{"compound": "hydroxylated MgO(111), with 13.1 bridging OH per nm²", "system": "surface Mg atom (bonded to 6 O; 1.1 Å below the surface's top heavy atom; one of 12 alike)", "method": "r2SCAN on r2SCAN+rVV10 geometries", "Bader effective charge of magnesium in the ground state [e]": 1.67, "final-state partial charge on Mg from Bader analysis, including the charge of the core hole [e]": 2.32}
{"compound": "aqueous [Ru(NH3)(OH)(H2O)4]²⁺", "system": "octahedral, doublet", "method": "B3LYP-D4/C-PCM with no outer waters", "length of the O–H bond to the most positive H atom [angstrom]": 0.972, "ZPE correction [kJ mol⁻¹]": 406.1, "ruthenium coordination number (CN)": 6}
{"compound": "indium zinc oxide (amorphous, 1 In per 2 Zn)", "system": "O atom (bonded to 4 In; 2.78 Å from the defect) at an O vacancy holding one H (charge +1; as H on metal; the missing O was bonded to 1 In and 3 Zn; nearest metals Zn at 1.6 Å, Zn at 2.3 Å, In at 2.3 Å, Zn at 2.9 Å and Zn at 3.6 Å)", "method": "r²SCAN", "remark": "such values missed their lab check; a learned potential made the glass; includes a lasting rearrangement of the glass", "C_Q(¹⁷O) [MHz]": 2.34, "asymmetry parameter η of the electric field gradient tensor": 0.69}
{"compound": "dimerized Si(100)-(2×1) surface saturated with one H atom per dimer atom", "system": "reaction Si-H* + MoCl5 → Si-Cl* + MoHCl4 at a full inhibitor layer of butylphosphonic acid (bound by BuPO3H2 + H* → PC4H10O3* + H2; 5.1 per nm²), less one molecule per cell,, 1.18 nm² cell, gas at 10 Pa", "method": "transition-state theory on HSE06-D3(BJ)//r2SCAN+rVV10", "remark": "not checked against measurements; a structure isn't fully relaxed; from a constrained structure, not a true saddle; its electronic state is in doubt; with estimated vibrations", "lg(k/s⁻¹) for the reaction starting from the adsorbed state, 400 °C": -2.3}